Calculated properties

a-SiO2 (4.1 OH/nm²), reaction O-H* + MoCl5 → O-MoCl4* + HCl at a full inhibitor layer of benzotriazole (bound by benzotriazole + OH* → C6H4N3* + H2O; 2.1 per nm²), less one molecule per cell,, 1.45 nm² cell, gas at 10 Pa by transition-state theory on optB88-vdW//r2SCAN+rVV10 (remark: not checked against measurements; one patch of a glass that a learned potential made; the reference layer relaxed to a lower form; the slab has a lower form; with estimated vibrations) → Arrhenius parameter Ea for the rate constant from the adsorbed state at 400 °C 0.80 eV, base-10 logarithm of the unimolecular rate constant from the adsorbed state in s⁻¹ at 400 °C 7.2, base-10 logarithm of the reverse rate coefficient in s⁻¹ at 400 °C 10.6, EA (Arrhenius) for volatile product desorption at 400 °C 0.19 eV, lg(k_des/s⁻¹) for gaseous product desorption, T = 400 °C 12.9, log10 of the reaction probability at 400 °C -2.5
amorphous Si3N4 with 4.3 NH2 and 4.3 NH per nm², reaction N-H* + MoCl5 → N-MoCl4* + HCl at a full inhibitor layer of hexafluoroacetylacetone (enol) (bound by Hhfac + NH2* → C5HO2F6* + NH3; 1.7 per nm²), 1.16 nm² cell, gas at 10 Pa by transition-state theory on rev-vdW-DF2//r2SCAN+rVV10 (remark: not checked against measurements; its edge-sharing tetrahedra may be unusually reactive; one patch of a glass that a learned potential made; the slab has a lower form; with estimated vibrations) → Arrhenius parameter Ea for the rate constant from the adsorbed state at 400 °C 1.26 eV, base-10 logarithm of the unimolecular rate constant from the adsorbed state in s⁻¹ at 400 °C 2.0, base-10 logarithm of the reverse rate coefficient in s⁻¹ at 400 °C 11.0, log10 of the reaction probability at 400 °C -11.9
clean Ru(0001), reaction Hf(NMe2)4 → C8H23HfN4* + H* (by C-H scission; Hf(NMe2)4 = tetrakis(dimethylamido)hafnium) at a full inhibitor layer of trichloro(propyl)silane (bound by Si(nPr)Cl3 → SiC3H7Cl* + 2 Cl*; 1.3 per nm²), 1.57 nm² cell, gas at 10 Pa by transition-state theory on rev-vdW-DF2//r2SCAN+rVV10 (remark: not checked against measurements; with estimated vibrations) → Arrhenius parameter Ea for the rate constant from the adsorbed state at 250 °C 0.39 eV, base-10 logarithm of the unimolecular rate constant from the adsorbed state in s⁻¹ at 250 °C 9.3, base-10 logarithm of the reverse rate coefficient in s⁻¹ at 250 °C 5.4, log10 of the reaction probability at 250 °C -0.7
clean W(110), reaction Ru(EtCp)2 → C14H17Ru* + H* (by C-H scission; Ru(EtCp)2 = bis(ethylcyclopentadienyl)ruthenium) at a full inhibitor layer of pyridine (bound by pyridine → C5H4N* + ½ H2; 4.7 per nm²), 1.48 nm² cell, gas at 10 Pa by transition-state theory on optB88-vdW//r2SCAN+rVV10 (remark: not checked against measurements; the inhibitors move aside, over an unknown barrier; with estimated vibrations) → Arrhenius parameter Ea for the rate constant from the adsorbed state at 250 °C 1.92 eV, base-10 logarithm of the unimolecular rate constant from the adsorbed state in s⁻¹ at 250 °C -5.9, base-10 logarithm of the reverse rate coefficient in s⁻¹ at 250 °C 7.3, log10 of the reaction probability at 250 °C -16.6
clean Mo(110), reaction C6H9* + H2O → hexyne + OH* at a full inhibitor layer of 3-hexyne (bound by hexyne → C6H9* + ½ H2; 3.3 per nm²), 1.54 nm² cell, gas at 10 Pa by transition-state theory on r2SCAN+rVV10 (remark: this method missed its lab check on layers' densities and losses) → Arrhenius parameter Ea for the rate constant from the adsorbed state at 250 °C 0.41 eV, log10 of the pre-exponential factor for the reaction from the adsorbed state in s⁻¹ at 250 °C 13.2, base-10 logarithm of the unimolecular rate constant from the adsorbed state in s⁻¹ at 250 °C 9.3, base-10 logarithm of the reverse rate coefficient in s⁻¹ at 250 °C 4.2, EA (Arrhenius) for volatile product desorption at 250 °C 2.19 eV, log10 of the attempt frequency for desorption of the volatile product in s⁻¹ at 250 °C 20.0
a-HfO2 (6.7 OH/nm²), reaction [C6H5S]* + Hf(NMe2)4 → NMe2* + [C6H5S]Hf(NMe2)3 (Hf(NMe2)4 = tetrakis(dimethylamido)hafnium) at a full inhibitor layer of benzenethiol (bound by PhSH + OH* → C6H5S* + H2O; 4.2 per nm²), less one molecule per cell,, 1.19 nm² cell, gas at 10 Pa by transition-state theory on ωB97M-V//r2SCAN+rVV10 (remark: not checked against measurements; from a constrained structure, not a true saddle; one patch of a glass that a learned potential made; the true top may be higher; with estimated vibrations) → Arrhenius parameter Ea for the rate constant from the adsorbed state at 250 °C 0.16 eV, base-10 logarithm of the unimolecular rate constant from the adsorbed state in s⁻¹ at 250 °C 7.6, log10 of the reaction probability at 250 °C -2.3